Computed values

In2TiF6 [No. 12], (010) face, slab thickness = 11.3 Å / PBEsol / E_vac − E_CBM 4.63 eV
silver aluminium telluride, (010)-oriented slab, approximately 9 Å thick, {110} in cubic notation / PBEsol+D3(BJ) / E_vac − E_CBM 4.13 eV
Cd3HgS2Se2 [R3m], (11-20) surface, 10.5 Å film / r2SCAN / E_vac − E_CBM 4.54 eV
AgCdGaTe3 [No. 8], (010) face, slab thickness = 4.4 Å / HISS+SOC / E_vac − E_CBM 3.10 eV
Cs2Zn2STe2 [C2/m], (110) surface, 12.4 Å film / HSE06 / E_vac − E_CBM 1.25 eV
CaO3, (010) film, about 9 Å thick, with Se for the outermost O / v2-sregTM / E_vac − E_CBM 4.12 eV
Sr4SbBr5 [C2/m], (100) surface, 9.2 Å film / r2SCAN / E_vac − E_CBM 1.79 eV
BiIn3Te6 [No. 11], 2D form, 2 monolayers / r2SCAN / E_vac − E_CBM 4.39 eV
MgZrN2 [No. 62], (100) face, slab thickness = 9.6 Å / r2SCAN / E_vac − E_CBM 2.09 eV
K2PdS2 [Pbam], (100) surface, 10.2 Å film / EV93 / E_vac − E_CBM 2.99 eV
RbIrPoO6 [No. 149], (11-20) face, slab thickness = 5.5 Å / PBEsol / E_vac − E_CBM 5.56 eV
Al2GeO5 [No. 63], (001) face, slab thickness = 4.7 Å / HSE06 / E_vac − E_CBM 2.60 eV